{"compound": "Mo(110) (clean surface)", "system": "surface Mo atom (bonded to 10 Mo, and to Cl and Ta of the adsorbate; level with the adsorbate-free surface's top heavy atom; one of 2 alike) beside intact adsorbed TaCl5, coverage 0.89 per nm²", "method": "r²SCAN on r²SCAN+rVV10 geometries", "remark": "at best metastable, as a reacted form is lower", "ground-state Bader charge of Mo [e]": 0.04, "Bader charge on core-ionised Mo, counting the hole's positive charge [e]": -0.42}